DFT results

ωB97M-V//ωB97X-D3(BJ) predicts that gaseous BMe2Ph (name: dimethyl(phenyl)borane) (remark: more diffuse functions might bind the anion more) has a C 2p component of the MO hosting the attached electron after geometry relaxation of the anion of 62 %, a B 2p component of the MO hosting the attached electron after geometry relaxation of the anion of 26 %, a H 1s component of the MO hosting the attached electron after geometry relaxation of the anion of 6 %, a fraction of the relaxed anion's excess-electron orbital outside the occupied free-atom shells of 6 % and an rms radius of the anion orbital holding the extra electron after geometry relaxation of 2.4 Å.